Q: What does r2SCAN+SOC give for the (100) surface plane of Zr4NS [I41md] (t_film = 7.9 Å)?
A: The work function Φ is 3.23 eV.

Task: estimate the hybrid DFT (HSE06) result for BaScAuSe3 [P21/m].
Answer: average volume per atom 25.8 Å^3/atom